DFT results

crystal & symmetry & case & functional & remark & surface energy σ [J/m²] \\
\hline
orthorhombic ordered Hf0.5Ti0.5NbO4 & Cmm2 & (100) slab, d_slab = 10.1 Å & r2SCAN & doubtful: the cells may differ in a second way, such as a distortion that only some of them made, so their differences needn't come from the stated change & 0.8 \\